DFT results

Calculations on the reaction Rh(cod)(Cp)* → Rh(Cp)* + cod* on Rh(211) precovered with 11.2 H per nm² (1.78 nm² cell, cod: 1,5-cyclooctadiene) with harmonic transition-state theory on RPBE//rev-vdW-DF2 (remark: DFT didn't follow the whole path; may be too fast, as any rise to the separated fragments isn't counted) yield a common logarithm of the reaction probability per surface collision from the gas phase at 300 °C, layer blocking not included of -27.8.
Calculations on the band of the rock of CH3 bonded to N (the lower in wavenumber of 2 such; one mode per cell) at the reacting site after the step N-Hf(NH2)(NEtMe)2* + NH3 → N-Hf(NH2)2(NEtMe)* + HNEtMe (earlier: Hf(NEtMe)4 binds at N-H and loses NEtMe as HNEtMe, then NH3 replaces the grafted group's NEtMe with NH2, releasing HNEtMe) on β-Si3N4(0001) with 6.0 NH2 and 6.0 NH per nm² (1.5 nm² cell) with r2SCAN+rVV10 (remark: the product may have lower forms) yield a fraction of the band's vibrational character from the assigned motion of 67 %.